Computed values

1. Ga2 S1 Se1, sheet: PBE0@PBE (remark: doubtful) electron affinity (EA) 3.47 eV
2. Ga1 In1 Te2, sheet: HSEsol electron affinity (EA) 3.88 eV
3. Ge1 I2 La1 Y1, sheet: DFT (PBE) (remark: doubtful) electron affinity (EA) 4.50 eV
4. PbGeAs2, sheet: PBE+D3(BJ) (remark: doubtful) electron affinity (EA) 3.86 eV